Calculated properties

Cs2PdBr5 in P4/mmm by r²SCAN+rVV10 => volume 36.5 Å³ per atom
NaI in P6_3/mmc by PBE => net magnetic moment 0.00 μB per atom
TlSe-type In0.5Ga0.5Te in I4/mcm by rev-vdW-DF2 => volume 29.9 Å³ per atom
CaLuPd6Ge in P2_1/m by PBEsol => net magnetic moment 0.00 μB per atom